DFT results

Tb3GaO6 (Cmc21), at 300 K by DFT-r2SCAN → κ_lat (a axis) 5.4 W m⁻¹ K⁻¹, κ_lat (b axis) 4.7 W m⁻¹ K⁻¹, phonon thermal conductivity parallel to c 7.2 W m⁻¹ K⁻¹